{"formula": "orthorhombic CaInSn4", "sg": "No. 71", "case": "on the lattice of SrInSn4", "xc": "r2SCAN meta-GGA", "mean distance to the nearest neighbour [Å]": 3.136, "mean distance from the Ca site to its 14 nearest neighbours [Å]": 3.674}
{"formula": "tetragonal TaAg", "sg": "No. 129", "xc": "GGA-PBEsol", "energy of formation [eV/atom]": 0.26}
{"formula": "tetragonal MnCr3Co", "sg": "No. 107", "xc": "r2SCAN meta-GGA", "remark": "doubtful", "net moment [μB/atom]": 0.38}
{"formula": "cubic HgSnBi2", "sg": "No. 225", "case": "on the lattice of CdSnBi2", "xc": "r2SCAN meta-GGA", "mean distance to the nearest neighbour [Å]": 3.341, "mean distance from the Hg site to its 8 nearest neighbours [Å]": 3.341}